Computed values

[r²SCAN with HSE06 band edges] film of Hf on CdSe(10-10) (remark: this method failed a lab check: a barrier's change between two contacts on one III–V crystal; this method failed a lab check: a barrier's change between two nitrides or other such compounds on Si or Ge): Φ_Bn = 0.0826 eV, Φ_Bp = 1.33 eV
[r²SCAN+rVV10 with HSE06 band edges] TiTe2(0001) on NaBiO3(0001) (remark: this method failed a lab check: a barrier's change between two metals on one substrate): Φ_Bn = 0.0243 eV, Φ_Bp = 2.61 eV
[r²SCAN+rVV10 with HSE06 band edges] Au(111) on B6As(0001) (remark: this method failed a lab check: a barrier's change between two metals on one substrate): Φ_Bn = 1.68 eV, Φ_Bp = 1.71 eV
[r²SCAN+rVV10 with HSE06 band edges] Ni(001)–Al-terminated γ-LiAlO2-structured LiAlO2(101) interface: Φ_Bn = 3.24 eV